First-principles data

[r2SCAN] yttrium gold antimonide Y3Au3Sb4 in I-43d, (310) surface (remark: may be polar): surface energy γ = 0.94 J m⁻²